Simulation summary

| Crystal | Case | Functional | Remark | Result |
|---|---|---|---|---|
| amorphous Si3N4, surface groups: 4.3 NH2/nm² + 4.3 NH/nm² | reaction N-H* + Ru(tmm)(CO)3 → N-Ru(CO)3(tmm·H)* (Ru(tmm)(CO)3 = tricarbonyl(trimethylenemethane)ruthenium) at a full inhibitor layer of CF3COOH (bound by CF3COOH + NH2* → C2O2F3* + NH3; 3.4 per nm²), 10 Pa gas pressure, 1.16 nm² cell | transition-state theory on r2SCAN+rVV10 | not checked against measurements; from a constrained structure, not a true saddle; its edge-sharing tetrahedra may be unusually reactive; one patch of a glass that a learned potential made; the slab has a lower form; the true top may be higher; with estimated vibrations | log10 of the forward prefactor in s⁻¹ at 250 °C, with the adsorbed state as the initial state 13.2; log10 of the first-order rate constant for reaction of the adsorbed species, in s⁻¹, at 250 °C -6.8 |
| a-SiO2 (4.1 OH/nm²) | reaction [C2H3O2]* + HfCp(NMe2)3 → NMe2* + [C2H3O2]Hf(C5H5)(NMe2)2 (HfCp(NMe2)3 = (cyclopentadienyl)tris(dimethylamido)hafnium) at a full inhibitor layer of acetic acid (bound by AcOH + OH* → C2H3O2* + H2O; 3.4 per nm²), 10 Pa gas pressure, 1.45 nm² cell | transition-state theory on r2SCAN+rVV10 | not checked against measurements; an unconfirmed saddle; one patch of a glass that a learned potential made; the slab has a lower form; with estimated vibrations | log10 of the forward prefactor in s⁻¹ at 250 °C, with the adsorbed state as the initial state 10.2; log10 of the first-order rate constant for reaction of the adsorbed species, in s⁻¹, at 250 °C 0.3 |
| amorphous Al2O3 with 7.2 OH per nm² | reaction O-H* + MoCl5 → O-MoCl4* + HCl at a full inhibitor layer of aniline (bound by aniline + OH* → C6H6N* + H2O; 4.5 per nm²), 1.11 nm² cell, gas at 10 Pa | transition-state theory on r2SCAN+rVV10 | not checked against measurements; from a constrained structure, not a true saddle; one patch of a glass that a learned potential made; the slab has a lower form; with estimated vibrations | log10 of the forward prefactor in s⁻¹ at 400 °C, with the adsorbed state as the initial state 10.3; log10 of the first-order rate constant for reaction of the adsorbed species, in s⁻¹, at 400 °C -18.9 |
| bare Mo(110) slab | reaction Hhfac → hfac* + H* (by O-H scission; Hhfac = hexafluoroacetylacetone (enol)), 10 Pa gas pressure, 1.12 nm² cell | transition-state theory on r2SCAN+rVV10 | this method missed its lab check on sticking probabilities; a lower path may exist; with estimated vibrations | log10 of the forward prefactor in s⁻¹ at 250 °C, with the adsorbed state as the initial state 13.6; log10 of the first-order rate constant for reaction of the adsorbed species, in s⁻¹, at 250 °C 5.7 |